Calculated properties

Ca2Lu2O5 (R-3m) | r2SCAN | density ρ 7.08 g/cm³ | ΔE vs. competing phases 55 meV/atom | atomisation energy per atom 6.52 eV atom⁻¹
orthorhombic UReC₂ (Pnma, #62) | r2SCAN | density ρ 15.09 g/cm³ | ΔE vs. competing phases -4 meV/atom | atomisation energy per atom 7.32 eV atom⁻¹ | density of states at the Fermi level 0.48 per eV per atom